{"formula": "tetragonal BiIn2Te4", "sg": "P4/nnc", "xc": "HSE06 with spin–orbit coupling", "undoped conductivity over relaxation time (a, 600 K) [×10¹⁸ per Ω m s]": 0.00021, "undoped conductivity over relaxation time (a, 900 K) [×10¹⁸ per Ω m s]": 0.012, "undoped conductivity over relaxation time (c, 600 K) [×10¹⁸ per Ω m s]": 3e-05, "undoped conductivity over relaxation time (c, 900 K) [×10¹⁸ per Ω m s]": 0.0019}
{"formula": "D022 NbAl3", "xc": "r2SCAN with spin–orbit coupling", "remark": "The undoped crystal's own electrons and holes change the coefficient by 10 μV/K or more up to 10²¹ per cm³ at 300 K, up to 10²¹ at 600 K and up to 10²¹ at 900 K, and the second set's often at heavier doping and lower temperature too. Those values hang on the overlap, and on giving electrons and holes the same relaxation time. HSE06 gives these bands no gap", "undoped conductivity over relaxation time (a, 300 K) [×10¹⁸ per Ω m s]": 44, "undoped conductivity over relaxation time (a, 600 K) [×10¹⁸ per Ω m s]": 46, "undoped conductivity over relaxation time (a, 900 K) [×10¹⁸ per Ω m s]": 48, "undoped conductivity over relaxation time (c, 300 K) [×10¹⁸ per Ω m s]": 53, "undoped conductivity over relaxation time (c, 600 K) [×10¹⁸ per Ω m s]": 62, "undoped conductivity over relaxation time (c, 900 K) [×10¹⁸ per Ω m s]": 71}
{"formula": "orthorhombic SbSe", "sg": "Imm2", "xc": "r2SCAN with spin–orbit coupling", "remark": "The undoped crystal's own electrons and holes change the coefficient by 10 μV/K or more up to 10²⁰ per cm³ at 300 K, up to 10²⁰ at 600 K and up to 10²⁰ at 900 K, and the second set's often at heavier doping and lower temperature too. Those values, of which some even have their sign reversed, hang on the overlap, and on giving electrons and holes the same relaxation time. r2SCAN can close a real gap. HSE06 gives these bands a gap of 0.02 eV", "undoped conductivity over relaxation time (a, 300 K) [×10¹⁸ per Ω m s]": 4.4, "undoped conductivity over relaxation time (a, 600 K) [×10¹⁸ per Ω m s]": 14, "undoped conductivity over relaxation time (a, 900 K) [×10¹⁸ per Ω m s]": 32, "undoped conductivity over relaxation time (b, 300 K) [×10¹⁸ per Ω m s]": 2.1, "undoped conductivity over relaxation time (b, 600 K) [×10¹⁸ per Ω m s]": 3.5, "undoped conductivity over relaxation time (b, 900 K) [×10¹⁸ per Ω m s]": 5.5}
{"formula": "trigonal SrAg2Se2", "sg": "P-3m1", "xc": "r2SCAN with spin–orbit coupling", "remark": "The undoped crystal's own electrons and holes change the coefficient by 10 μV/K or more up to 10¹⁸ per cm³ at 900 K, and the second set's often at heavier doping and lower temperature too. Those values hang on the gap, and on giving electrons and holes the same relaxation time. r2SCAN usually makes a gap too narrow. HSE06 gives these bands a gap of 1.39 eV", "undoped conductivity over relaxation time (600 K) [×10¹⁸ per Ω m s]": 0.00038, "undoped conductivity over relaxation time (900 K) [×10¹⁸ per Ω m s]": 0.016}
{"formula": "hexagonal antiperovskite Ba3BiN", "xc": "r2SCAN with spin–orbit coupling", "remark": "The undoped crystal's own electrons and holes change the coefficient by 10 μV/K or more up to 10¹⁸ per cm³ at 900 K, and the second set's often at heavier doping and lower temperature too. Those values hang on the gap, and on giving electrons and holes the same relaxation time. r2SCAN usually makes a gap too narrow. HSE06 gives these bands a gap of 0.99 eV", "undoped conductivity over relaxation time (600 K) [×10¹⁸ per Ω m s]": 0.0024, "undoped conductivity over relaxation time (900 K) [×10¹⁸ per Ω m s]": 0.056}
{"formula": "monoclinic PdS2", "sg": "C2/m", "xc": "HSE06 with spin–orbit coupling", "undoped conductivity over relaxation time (best conducting, 600 K) [×10¹⁸ per Ω m s]": 0.0051, "undoped conductivity over relaxation time (best conducting, 900 K) [×10¹⁸ per Ω m s]": 0.13, "undoped conductivity over relaxation time (second, 600 K) [×10¹⁸ per Ω m s]": 0.0034, "undoped conductivity over relaxation time (second, 900 K) [×10¹⁸ per Ω m s]": 0.095, "undoped conductivity over relaxation time (third, 600 K) [×10¹⁸ per Ω m s]": 0.0016, "undoped conductivity over relaxation time (third, 900 K) [×10¹⁸ per Ω m s]": 0.044}
{"formula": "orthorhombic Ag5VS4F2", "sg": "Amm2", "xc": "r2SCAN with spin–orbit coupling", "remark": "The undoped crystal's own electrons and holes change the coefficient by 10 μV/K or more up to 10¹⁹ per cm³ at 600 K and up to 10²⁰ at 900 K, and the second set's often at heavier doping and lower temperature too. Those values hang on the gap, and on giving electrons and holes the same relaxation time. r2SCAN usually makes a gap too narrow. HSE06 gives these bands a gap of 1.10 eV", "undoped conductivity over relaxation time (300 K) [×10¹⁸ per Ω m s]": 0.00073, "undoped conductivity over relaxation time (600 K) [×10¹⁸ per Ω m s]": 0.13, "undoped conductivity over relaxation time (900 K) [×10¹⁸ per Ω m s]": 0.90}
{"formula": "orthorhombic Sr2MgBi2", "sg": "Cmc21", "xc": "r2SCAN with spin–orbit coupling", "remark": "The undoped crystal's own electrons and holes change the coefficient by 10 μV/K or more up to 10¹⁸ per cm³ at 600 K and up to 10¹⁹ at 900 K, and the second set's often at heavier doping and lower temperature too. Those values hang on the gap, and on giving electrons and holes the same relaxation time. r2SCAN usually makes a gap too narrow. HSE06 gives these bands a gap of 0.47 eV", "undoped conductivity over relaxation time (300 K) [×10¹⁸ per Ω m s]": 3.6e-05, "undoped conductivity over relaxation time (600 K) [×10¹⁸ per Ω m s]": 0.020, "undoped conductivity over relaxation time (900 K) [×10¹⁸ per Ω m s]": 0.21}